First-principles data

DFT-r2SCAN run on orthorhombic La2GaTe in Cmcm, orthorhombic finished: formation energy = -1.25 eV/atom
DFT-PBEsol run on CrB-type ScSi in Cmcm, orthorhombic, +2% biaxial strain in the (100) plane finished: volume = 18.1 Å³/atom
DFT-HSE06 run on orthorhombic ordered Al0.625Ga0.375N in C222, orthorhombic, -0.75% uniaxial strain along [100] finished: mean electron effective mass = 0.33 m_e
DFT-HSE06 run on Fe3Ir8 in C2/m, +3.38% shear strain between [001] and [010] finished: calculated band gap = 0.00 eV
PET-MAD-S 1.6 (machine-learned potential) run on tetragonal Pd6AuCu in P4/mmm, tetragonal finished: bulk modulus = 161 GPa
PET-MAD-S 1.6 (machine-learned potential) run on rhombohedral Pb2CdSnTe4 in R3m, rhombohedral finished: lowest optical phonon at the zone centre (negative if imaginary) = 21.91 cm⁻¹
DFT-HSE06 run on tetragonal Tl2CuAuI6 in I4/mmm, tetragonal, on the lattice of Cs2CuAuI6 (remark: doubtful: two programs disagree under PBEsol) finished: calculated band gap = 1.51 eV
DFT-PBEsol run on orthorhombic Co3Ir3Al5Ge in Cmm2, orthorhombic finished: net magnetic moment = 0.13 μB/atom